Simulation summary

With r2SCAN+U, we obtain for LaCuNb2O7Cl in Pbam, No. 55 a magnetization of 0.066 T.